Calculated properties

With HSE06 hybrid DFT, we obtain for the N–Si complex (NO–SiHf) in o-HfO2 [Pca21] (charge 0, spin 1/2, on the O site with 3 Hf at a mean 2.10 Å, about C1 symmetry, nucleus: O with 1 Si at 1.73 Å and 2 Hf at 2.19 to 2.46 Å, 2.4 Å from the atom with the most spin) (remark: this charge is never the stable one; the electron may be partly the host's own) a ¹⁷O isotropic hyperfine coupling constant of -30.3 MHz, a ¹⁷O anisotropic hfi parameter (A∥ − a)/2 of -12.3 MHz, a ¹⁷O C_Q of -4.10 MHz, an asymmetry of the EFG tensor of 0.72, a spin density integrated over the atom's Voronoi cell of 0.069 electrons and a PAW-sphere s spin population of the atom of 0.004 electrons. With DD-PBE0 on HSE06 geometries, we obtain for the Hf–La complex (HfAl–LaAl) in corundum (Al2O3) (charge +2, spin 1/2, about C1 symmetry, nucleus: O with 3 Al at 1.87 to 1.94 Å, 1 O at 2.08 Å and 1 La at 2.21 Å, 2.08 Å from the atom with the most spin) a ¹⁷O isotropic hyperfine coupling constant of -83.4 MHz, a ¹⁷O anisotropic hfi parameter (A∥ − a)/2 of -63.3 MHz, a ¹⁷O C_Q of -5.61 MHz and a spin density integrated over the atom's Voronoi cell of 0.365 electrons.